## HfB2 (hafnium diboride) in P6/mmm, Ir dissolved, rich limits set by the pure elements or spontaneous vacancies, ignoring other compounds
RPBE on r2SCAN geometries results
remark: the same calculation in r2SCAN missed its lab check; may not be converged with the cell's size; this route is in doubt
equilibrium Ea for Hf-vacancy-assisted diffusion from the ground-state site, Hf-rich: 10.67 eV
activation energy for Hf-vacancy-mediated diffusion at equilibrium under B-rich conditions, referenced to the most stable site: 5.66 eV